Simulation summary

TiZn5Zr2 (I4/mmm) | r2SCAN | intraband plasma frequency 3.11 eV | root-mean-square Fermi velocity 4.16 ×10⁵ m/s | bulk resistivity × electron mean free path 21.9 ×10⁻¹⁶ Ω m² | minimum unscreened plasma frequency 1.77 eV | highest plasma frequency ωp in any direction 3.59 eV | ρλ along the most favorable axis 16.5 ×10⁻¹⁶ Ω m²
Pd8Si2Sn (C2/m) | r2SCAN | intraband plasma frequency 5.10 eV | root-mean-square Fermi velocity 6.59 ×10⁵ m/s | bulk resistivity × electron mean free path 13.1 ×10⁻¹⁶ Ω m² | minimum unscreened plasma frequency 4.02 eV | highest plasma frequency ωp in any direction 5.74 eV | ρλ along the most favorable axis 10.7 ×10⁻¹⁶ Ω m²
Fe3Ge2 (P-6m2) | r2SCAN | intraband plasma frequency 4.50 eV | root-mean-square Fermi velocity 4.79 ×10⁵ m/s | bulk resistivity × electron mean free path 13.7 ×10⁻¹⁶ Ω m² | minimum unscreened plasma frequency 3.63 eV | highest plasma frequency ωp in any direction 4.87 eV | ρλ along the most favorable axis 12.1 ×10⁻¹⁶ Ω m²
LiPa2PuS4 (P2/m) | r2SCAN | intraband plasma frequency 1.24 eV | root-mean-square Fermi velocity 1.72 ×10⁵ m/s | bulk resistivity × electron mean free path 59.8 ×10⁻¹⁶ Ω m² | minimum unscreened plasma frequency 1.07 eV | highest plasma frequency ωp in any direction 1.52 eV | ρλ along the most favorable axis 39.7 ×10⁻¹⁶ Ω m²
Au4CaMg2Sc (R-3m) | r2SCAN | intraband plasma frequency 5.63 eV | root-mean-square Fermi velocity 6.92 ×10⁵ m/s | bulk resistivity × electron mean free path 11.8 ×10⁻¹⁶ Ω m² | minimum unscreened plasma frequency 5.01 eV | highest plasma frequency ωp in any direction 5.91 eV | ρλ along the most favorable axis 10.7 ×10⁻¹⁶ Ω m²
Al11GeZr4 (Pmmm) | r2SCAN | intraband plasma frequency 4.22 eV | root-mean-square Fermi velocity 6.27 ×10⁵ m/s | bulk resistivity × electron mean free path 19.3 ×10⁻¹⁶ Ω m² | minimum unscreened plasma frequency 3.13 eV | highest plasma frequency ωp in any direction 4.72 eV | ρλ along the most favorable axis 15.7 ×10⁻¹⁶ Ω m²
AgAuY2 (P4/mmm) | r2SCAN | intraband plasma frequency 4.95 eV | root-mean-square Fermi velocity 6.19 ×10⁵ m/s | bulk resistivity × electron mean free path 13.1 ×10⁻¹⁶ Ω m² | minimum unscreened plasma frequency 4.81 eV | highest plasma frequency ωp in any direction 5.23 eV | ρλ along the most favorable axis 11.9 ×10⁻¹⁶ Ω m²
AlRhY (P-62m) | r2SCAN | intraband plasma frequency 3.44 eV | root-mean-square Fermi velocity 3.66 ×10⁵ m/s | bulk resistivity × electron mean free path 16.8 ×10⁻¹⁶ Ω m² | minimum unscreened plasma frequency 2.80 eV | highest plasma frequency ωp in any direction 4.45 eV | ρλ along the most favorable axis 9.41 ×10⁻¹⁶ Ω m²
As3Bi4Se (Pm) | r2SCAN+rVV10 | intraband plasma frequency 4.41 eV | root-mean-square Fermi velocity 7.74 ×10⁵ m/s | bulk resistivity × electron mean free path 21.4 ×10⁻¹⁶ Ω m² | minimum unscreened plasma frequency 3.64 eV | highest plasma frequency ωp in any direction 5.52 eV | ρλ along the most favorable axis 14.4 ×10⁻¹⁶ Ω m²
MgMnSc2 (P4/mmm) | r2SCAN | intraband plasma frequency 3.62 eV | root-mean-square Fermi velocity 3.37 ×10⁵ m/s | bulk resistivity × electron mean free path 15.4 ×10⁻¹⁶ Ω m² | minimum unscreened plasma frequency 3.20 eV | highest plasma frequency ωp in any direction 3.82 eV | ρλ along the most favorable axis 15.3 ×10⁻¹⁶ Ω m²
Ag6AuIn2 (C2/m) | r2SCAN | intraband plasma frequency 7.60 eV | root-mean-square Fermi velocity 12.4 ×10⁵ m/s | bulk resistivity × electron mean free path 10.8 ×10⁻¹⁶ Ω m² | minimum unscreened plasma frequency 7.20 eV | highest plasma frequency ωp in any direction 7.82 eV | ρλ along the most favorable axis 10.2 ×10⁻¹⁶ Ω m²
In3La12Mg (P4/mmm) | r2SCAN | intraband plasma frequency 2.91 eV | root-mean-square Fermi velocity 3.08 ×10⁵ m/s | bulk resistivity × electron mean free path 20.3 ×10⁻¹⁶ Ω m² | minimum unscreened plasma frequency 2.65 eV | highest plasma frequency ωp in any direction 3.03 eV | ρλ along the most favorable axis 18.4 ×10⁻¹⁶ Ω m²